We ran PET-MAD-S 1.6 (machine-learned potential) on the Cu-Au compound Cu3Au5 (space group Amm2) and found that its bulk elastic modulus is 132 GPa.
We ran PET-OMat-S (machine-learned potential) on Cs4CuAgNb2S8 (space group F222) and found that its enthalpy of formation is -1.09 eV per atom.